DFT results

Task: estimate the RPBE//r2SCAN+rVV10 result for the reaction O-H* + Sn(NMe2)4 → O-Sn(NMe2)3* + HNMe2 (first ligand exchange) on hydroxylated m-HfO2 ((-111)) with surface densities of 2.3 terminal OH, 2.3 bridging OH and 2.3 H2O per nm² (1.31 nm² cell) (remark: r2SCAN+rVV10 missed its lab check on barriers; a barrierless path may exist; the path ends above the lowest product, and the step's own rise may be far lower).
Answer: overall barrier (largest rise from any state to a later one, desorption included) 1.04 eV

Task: estimate the r2SCAN+rVV10 result for the ligand transfer F* + B(CH3)3 → CH3* + BF(CH3)2, which hands CH3 to a top Al atom (originally bonded to 3 O and 3 F) on surface-fluorinated α-Al2O3(0001), 15.3 F nm⁻² (1.37 nm² cell) (remark: this method missed its lab check on barriers; a surface atom is also pulled from its site; the product has a lower form).
Answer: overall barrier (largest rise from any state to a later one, desorption included) 3.02 eV

Q: What does RPBE on rescaled rev-vdW-DF2 geometries give for inward diffusion of N at the Co/Si-terminated CoSi(100) surface (the most weakly bound atom of an adsorbed layer of 5.1 N atoms/nm² (4 per cell), with the others left on the surface, from its most stable site on the surface to that up to 2.15 Å deep) (remark: not checked against measurements; metastable, as a structure with two adatoms bonded lies lower; the saddle leads to a state with a displaced host atom)?
A: The overall barrier (without zero-point energy) is 0.70 eV.

Task: estimate the rev-vdW-DF2 result for migration of the F atom deeper into Mo at its (100) surface (1.3 F atoms/nm², from its most stable site up to 2.15 Å deep to that 2.15 to 4.3 Å deep) (remark: not checked against measurements).
Answer: overall barrier (without zero-point energy) 0.78 eV, zero-point correction to the barrier 0.02 eV and rate prefactor (300 °C) 1.4e+12 s⁻¹

Task: estimate the HSE06-D3(BJ)//r2SCAN+rVV10 result for the reaction O-H* + Ir(EtCp)(cod) → O-Ir(cod)* + EtCpH (first ligand exchange; cod = 1,5-cyclooctadiene) on α-cristobalite SiO2(101) with 4.9 single silanols per nm² (1.63 nm² cell) (remark: r2SCAN+rVV10 missed its lab check on barriers; the path ends above the lowest product, and the step's own rise may be far lower; the saddle may be that of another motion).
Answer: overall barrier (largest rise from any state to a later one, desorption included) 2.54 eV

Task: estimate the ωB97M-V//r2SCAN+rVV10 result for the reaction O-H* + Ti(OiPr)4 → O-Ti(OiPr)3* + iPrOH (first ligand exchange) on hydroxylated wurtzite-structure ZnO(10-10) slab with 3.0 on-top OH, 3.0 bridging OH and 3.0 H2O per nm² (1.34 nm² cell) (remark: r2SCAN+rVV10 missed its lab check on barriers; the path ends above the lowest product, and the step's own rise may be far lower).
Answer: overall barrier (largest rise from any state to a later one, desorption included) 1.59 eV

Task: estimate the BEEF-vdW on rescaled rev-vdW-DF2 geometries result for outward hopping of N atoms at the stepped (211) facet of Ir (the most weakly bound atom of an adsorbed layer of 5.5 N atoms/nm² (4 per cell), with the others left on the surface, from its most stable site up to 2.15 Å deep to that on the surface) (remark: not checked against measurements).
Answer: overall barrier (without zero-point energy) 0.36 eV

Q: What does BEEF-vdW on rescaled rev-vdW-DF2 geometries give for H in-diffusion at the Si/Ti-terminated C54-TiSi2(131) surface (axes a < b < c, 1.4 H atoms/nm², from its most stable site on the surface to that up to 2.15 Å deep) (remark: not checked against measurements)?
A: The overall barrier (without zero-point energy) is 0.96 eV.